Calculated properties

rubidium potassium thallium chloride Rb2KTlCl4 in P2/m | HSE | calculated E_gap: 5.1 eV